DFT results

Within r²SCAN+rVV10+SOC, LaIr2B2N (space group I4/mmm) is found to have a DOS near E_F (about ±0.2 eV) of 0.185 states/eV per atom.

Within r²SCAN, KAgO2 (space group C2/c) (+1.5% biaxial strain in the (001) plane) is found to have a lowest ω_opt(Γ) (< 0 if imaginary) of 95.15 cm^-1, a mean electronic dielectric constant ε_∞ of 3.703 and a directionally averaged long-wavelength refractive index of 1.924.

HfV3Si2C2 (space group P3m1) was studied in GGA-PBEsol (remark: without LO-TO splitting), where its ω_max(Γ) equals 664 cm^-1.

ordered Mg0.5Zn0.25Cd0.25Te (space group Pm, #6) (biaxially strained by -1.2% in the (001) plane) was studied in GGA-PBEsol, where its ε(0) equals 9.

ordered Mg0.5Cd0.25Zn0.25Se (space group Amm2, #38) was studied in r²SCAN-L, where its calculated min. direct gap equals 1.895 eV.

Within PBEsol+D3, ordered CsNa0.5Li0.5Te0.25Se0.75 (space group Fmm2, #42) (at a pressure of 4.5 GPa) is found to have a calculated min. direct gap of 2.241 eV.

Within PET-OMat-S (machine-learned potential), CrHf2N (space group R-3m, #166) is found to have a C44 of 47.04 GPa, a Poisson's ratio (Voigt–Reuss–Hill average) of 0.274, a longitudinal wave speed c_L in a polycrystal of 4.239 km s⁻¹, a polycrystalline transverse sound velocity of 2.365 km s⁻¹ and a θ_D^el of 315.1 K.

GaCuSeS (space group Cc, #9) was studied in PET-OMat-S (machine-learned potential), where its E_form equals -0.5 eV per atom.